Simulation summary

formula & symmetry & method & Debye temperature (elastic) [K] & observed \\
\hline
orthorhombic Ga₄AlP₄Sb & Imm2 & MACE-MPA-0 (machine-learned potential) & 363.9 & - \\
monoclinic MgZnSn₂Se₃Te & Cm & MACE-MPA-0 (machine-learned potential) & 169.7 & - \\
monoclinic Co₂CuAl₅ intermetallic & Pm & GGA-PBEsol & 521.4 & - \\
orthorhombic scandium hafnium sulfide Sc₂HfS₄ & Cmmm & HSE06 hybrid DFT & 415.8 & - \\
theta-Al₂O₃ & - & GGA-PBEsol & 839.0 & Al2O3 (phase not stated): Debye temperature 923 K \\
orthorhombic calcium cadmium mercury fluoride CaCdHgF₆ & Imm2 & GGA-PBEsol & 299.5 & - \\
orthorhombic calcium copper silicide CaCu₂Si₂ & Fmmm & PET-OMAD-S (machine-learned potential) & 476.6 & - \\
ZrIr2Pd & P4/mmm & HSE12s & 411.0 & - \\